crystal  symmetry  method  remark  ΔH_mix relative to As2OS2 (C2/m) and As2OSe2 (C2/m) [meV atom⁻¹]
As2OSeS  C2/m  rev-vdW-DF2  doubtful: the cell and its end members may not have kept one structure  -3.638